Mn$_{6}$FeInO$_{2}$ (space group Fm$\bar{3}$m), -3.6% (001) biaxial strain, out-of-plane dimension fixed by GGA-PBEsol => density of states within about 0.2 eV of the Fermi level 0.928 states/eV per atom, spin polarisation near the Fermi level -2.18 %, largest spin moment on one atom 2.838 μB, energy relative to the unstrained cell 28.70 meV/atom, mean in-plane stress, positive in tension -11.58 GPa
PtPd$_{3}$Fe$_{4}$ (space group I4/mmm), ferromagnetic (100) planes stacked antiferromagnetically by r²SCAN => theoretical band gap 0.0 eV
C$_{2}$P$_{2}$O$_{6}$S$_{2}$ (space group C2/c), under 6 GPa by rVV10 (remark: doubtful: two programs disagree under rVV10) => electron effective mass 1.08 m_e
TcF$_{6}$ (technetium hexafluoride) (space group R$\bar{3}$) by r2SCAN+D3(BJ) => density of states within about 0.2 eV of the Fermi level 1.775 states/eV per atom